| Compound | Symmetry | System | Functional | Remark | Result |
|---|---|---|---|---|---|
| CrPt₆In | P4/mmm | - | LDA | doubtful: it includes the strain energy of another functional's geometry | formation energy per atom -0.28 eV/atom |
| B6NAs5 | Pmm2 | on the lattice of B6NP5 | LDA | doubtful: the gap is so narrow that the bands may be crossed or inverted | calculated energy band gap 0.10 eV |
| Sn₂Cd₂S₃Te | P4mm | - | GGA-PBEsol | - | volume per atom 24.2 Å³/atom |
| ZrTa₃C₄ | C2/m | - | MACE-MPA-0 (machine-learned potential) | - | volume per atom 11.6 Å³/atom |
| MnNi₆Cd | P4/mmm | - | SevenNet-l3i5 (machine-learned potential) | - | K_0 151 GPa |
| TaRuFeIn | F-43m | - | r²SCAN | - | K_0 228 GPa |
| Ta₆MoW₄Ir | Imm2 | - | HISS | - | volume per atom 16.5 Å³/atom |
| Ca3Au2AgAl3 | P-62m | on the lattice of Ca3Au2AgIn3 | r²SCAN | - | calculated energy band gap 0.00 eV |
| CdRuNi₂C | P4/mmm | - | HSE | - | formation energy per atom 0.00 eV/atom |
| Mg₂ZrTaN₄ | P2/m | - | PET-OMat-S (machine-learned potential) | - | volume per atom 11.0 Å³/atom |
| C₁₂H₁₂Cl₄AuN₂ | P-1 | - | rVV10 | doubtful: a missing or small moment may come from starting with too little spin, or none | formation energy per atom -0.23 eV/atom |
| Cs₂PtBi₂ | Cmcm | on the lattice of Cs2PtSb2 | HSE | - | calculated min. direct gap 1.006 eV |